Computed values

crystal  space group  case  method  magnetization M [μB per atom]
TiSn  P-3m1  -  PBE  0.55
MnFeAl12  Amm2  -  PBE  0.00
YNiF6  P4_2/mcm  -  PBE+U  0.38
Co7Cu  C2/m  [001] axis strained uniaxially by +1%  WC  1.41
pyrolusite (manganese(IV) oxide)  -  [001] axis strained uniaxially by -1%  revPBE  0.00
MnFe2NiGe2  P3m1  -  PBE  0.99
Co3Ag3Ga2  Pmmm  -  PBE  0.50
Y2SbVO7  Imma  -  r2SCAN  0.00
K2LiCoP2  Ibam  -  PBE  0.00
FePtNi  P3m1  +3% biaxial strain parallel to (0001)  PBEsol  1.28
Fe5Co2Pd3  P4/mmm  -  r2SCAN  2.02
K6Mn7O14  R-3  -  PBE+U  1.00